First-principles data

crystal; theory; remark; result
gas-phase dissociation Pd(allyl)(OH) → Pd(allyl) + OH; PBE0-D3(BJ)//ωB97X-D3(BJ); not checked against measurements; BDE(0 K) 3.29 eV
the reaction O2* → 2 O* on Al-terminated RuAl(100); harmonic transition-state theory on optB88-vdW//rev-vdW-DF2; "the same calculation in rev-vdW-DF2 missed its lab check on barriers; it probably has a faster way to split; the saddle is mainly another motion than the bond's breaking"; "log10 kf(200 °C) in s⁻¹ 11.8; log10 kf(300 °C) in s⁻¹ 11.9; log10 kf(400 °C) in s⁻¹ 12.0; log10 of the site-normalized backward rate constant in s⁻¹ at unit coverages, 300 °C -21.0; log10 of the reactive sticking probability at 300 °C 0.0"